Simulation summary

Within r2SCAN meta-GGA, a neutral samarium vacancy (V_{Sm}) in SmTl [Pm-3m] (periodic cell with 32 atoms) (remark: doubtful: the cell isn't fully relaxed) is found to have a density of states within about 0.4 eV of the Fermi energy of 2.125 states/eV per atom, a DOS spin polarization near E_F of 52.39 %, a net spin magnetization integrated over the cell of 82.19 μB and a largest on-site spin moment of 5.784 μB.

Within DFT (PBEsol), gallium at the aluminum position (Ga_{Al}) in CoNiCuAl [F-43m] (sublattice concentration 1/8) is found to have a density of states within about 0.4 eV of the Fermi energy of 0.942 states/eV per atom.

A neutral strontium vacancy (V_{Sr}) (16-fold site) in Sr3Pd7Al2 [C2/m] (periodic cell with 36 atoms) was studied in DFT (PBEsol), where its density of states within about 0.4 eV of the Fermi energy equals 0.377 states/eV per atom.

TaNb4Ge3 [C2/c] was studied in r2SCAN meta-GGA, where its density of states within about 0.4 eV of the Fermi energy equals 0.510 states/eV per atom.

Within DFT (PBEsol), indium at the silicon position (In_{Si}) (site 4 of 7) in MoSi7C8 [P3m1] (dopant: In, 4.76%) is found to have a density of states within about 0.4 eV of the Fermi energy of 0.162 states/eV per atom.

Within DFT (PBEsol), Co6AgIrAl8 [Pm-3m] is found to have a density of states within about 0.4 eV of the Fermi energy of 0.509 states/eV per atom, a DOS spin polarization near E_F of 10.75 % and a ΔH_mix relative to Co3AgAl4 (Im-3m) and Co3IrAl4 (Im-3m) of 3.699 meV atom⁻¹.

Within DFT (PBEsol), a neutral C vacancy in Sc3C2 [P-3m1] (35-atom cell) is found to have a density of states within about 0.4 eV of the Fermi energy of 0.524 states/eV per atom.

Silver at the niobium position (Ag_{Nb}) (5-fold site) in tetragonal Nb4N3 (sublattice concentration 1/20) was studied in r2SCAN meta-GGA, where its density of states within about 0.4 eV of the Fermi energy equals 0.390 states/eV per atom.

Within HSE06 hybrid DFT, neutral antisite nickel on the titanium sublattice (Ni_{Ti}) (9-fold site) in HfTi2Ni2Si3 [Pm] (periodic cell with 32 atoms) is found to have a density of states within about 0.4 eV of the Fermi energy of 0.530 states/eV per atom.

Within HSE06 hybrid DFT, phosphorus at the nitrogen position (P_{N}) (site 1 of 5) in Ti2Nb4CN5 [P1] (sublattice concentration 1/15) is found to have a density of states within about 0.4 eV of the Fermi energy of 0.317 states/eV per atom.

Within GAM, Ba2RuZnN [P4/mmm] is found to have a density of states within about 0.4 eV of the Fermi energy of 0.576 states/eV per atom.

Within mTASK, a neutral carbon vacancy (V_{C}) (site 3 of 3) in Ti3Nb2Al2C3 [R3m] (periodic cell with 40 atoms) is found to have a density of states within about 0.4 eV of the Fermi energy of 0.365 states/eV per atom.